DFT results

* initially adsorbate-free Mo(110) slab with F added at an areal density of 3.6 nm⁻², recoil ejection of F from the surface, kick along the outward normal to the F atom, which has 3 F-Mo bonds to the surface and is outermost, 0.84 nm² cell at 0 K: r²SCAN+rVV10 on r²SCAN geometries (remark: the same calculation in r2SCAN missed its lab check on differences between elements' cohesive energies) frozen-atom removal energy (to take neutral F far away with every atom frozen) 5.49 eV
* gas-phase oxidative addition Ru(PhEt) + PH3 → RuH(PhEt)(PH2), PhEt: ethylbenzene: ωB97X-D3(BJ) (ωB97X-V for some structures) activation entropy at 298 K and 1 bar (from separated reactants, singlet path) -173.5 J/(mol K), zero-point contribution to the activation enthalpy (from separated reactants, singlet path) 8.7 kJ/mol
* the reaction BH3* + Br* → BH2* + HBr* on W(110): harmonic transition-state theory on RPBE//rev-vdW-DF2 (remark: a lower path, on which other bonds change too, may exist) log10 of the forward rate constant in s⁻¹ (200 °C, per site at unit coverages) -12.5, log10 of the forward rate constant in s⁻¹ (300 °C, per site at unit coverages) -7.8, log10 of the forward rate constant in s⁻¹ (400 °C, per site at unit coverages) -4.5, log10 of the backward rate constant in s⁻¹ (300 °C, per site at unit coverages) 8.0
* polar orthorhombic (Pca21) HfO₂ with Sc on 6.25% of the cation sites and compensating vacancies on 1.56% of the O sites, (111) film at +3% biaxial strain, one quasi-random Hf30Sc2O63 cell, uniform polarization reversal through the tetragonal structure: r²SCAN+rVV10 (remark: not checked against measurements; the tetragonal structure is distorted) switching barrier 32.8 meV per formula unit, energy of the reversed state relative to the start, with the dopants left in place 9.9 meV per formula unit, spontaneous polarization (half the charge switched along c) 40.7 μC/cm², spontaneous polarization (normal to the film) 22.9 μC/cm²